crystal & space group & method & energy of the lowest d-d exciton by the Bethe-Salpeter equation [eV] \\
\hline
AlVO3 & R-3 & the spin-polarised Bethe-Salpeter equation (on G0W0's levels from HSE06) & 0.15 \\
NiTiTeO6 & P42nm & the spin-polarised Bethe-Salpeter equation (on G0W0's levels from HSE06) & 0.86 \\
SrV4O9 & P4/n & the spin-polarised Bethe-Salpeter equation (on G0W0's levels from HSE06) & 1.44 \\